- lithium holmium germanide LiHoGe (space group P-62m): r2SCAN meta-GGA E_f -0.81 eV per atom
- Ce-Rh-Ga compound CeRhGa3 (space group Cmcm): r2SCAN meta-GGA E_f -0.79 eV per atom
- calcium copper antimonide CaCuSb (space group Immm), no spin: r2SCAN meta-GGA E_f -0.60 eV per atom
- Sc-Hf-Sn compound ScHfSn (space group P4/nmm): DFT-LDA E_f -0.56 eV per atom